Computed values

Fr2LuAgI3Br3 [Fmm2] by PET-MAD-S 1.6 (machine-learned potential) (remark: doubtful: the cell and its end members may not have kept one structure) => energy relative to the composition-weighted average of Fr2LuAgBr6 and Fr2LuAgI6 in their Fm-3m forms 7.723 meV per atom